Computed values

- Fe6ReGe6 in P6/mmm: PET-OMat-S (machine-learned potential) volume 13.4 Å^3/atom
- HfPbS3 in R3c, -1.6% (0001) biaxial strain: DFT (r2SCAN) direction-averaged hole mass mh (harmonic mean) 0.647 m_0, elastic strain energy 5.753 meV/atom, average in-plane normal stress (+ tensile, − compressive) -2.379 GPa